B20 cobalt monosilicide (P2_13), indium atom occupying a cobalt lattice site, 1 out of 16
functional: r2SCAN
a: 4.446 angstrom
avg. dopant–NN distance (13 neighbors): 2.648 angstrom
change in average atomic volume: 4.400 %

Ga2Ge2O7 (P2_1/c)
functional: HSE06
a: 4.989 angstrom
cell length b: 9.715 angstrom
c lattice constant: 5.614 angstrom
crystal density: 4.975 g/cm^3
⟨d_NN⟩: 1.753 angstrom
angle between the a and c axes of the conventional cell: 103.3 deg

CuKRbAs (P2_1/m), barium atom occupying a rubidium lattice site, 1 out of 8
functional: r2SCAN
a: 6.107 angstrom
cell length b: 5.895 angstrom
c lattice constant: 6.718 angstrom
avg. dopant–NN distance (14 neighbors): 3.647 angstrom
change in average atomic volume: -1.075 %

Ca3IrSn3 (C2/m)
functional: r2SCAN
a: 11.27 angstrom
cell length b: 4.602 angstrom
c lattice constant: 15.27 angstrom
crystal density: 5.939 g/cm^3
⟨d_NN⟩: 2.919 angstrom
angle between the a and c axes of the conventional cell: 109.2 deg

ordered Si0.5Ge0.25Sn0.25 (Pmm2)
functional: r2SCAN
a: 4.051 angstrom
cell length b: 4.077 angstrom
c lattice constant: 11.64 angstrom

NiCoRuNb (Pmmm)
functional: PBEsol
a: 3.656 angstrom
cell length b: 3.713 angstrom
c lattice constant: 3.724 angstrom

GaCdInF6 (P312)
functional: r2SCAN
a: 5.606 angstrom
c lattice constant: 5.639 angstrom

ZrTeHI, Se substituting for Te in a sheet, 1 in 9
functional: r2SCAN
a: 3.779 angstrom
z_max − z_min of the atomic positions: 4.098 angstrom
avg. dopant–NN distance (6 neighbors): 2.753 angstrom
ΔA_atom/A_atom: -0.485 %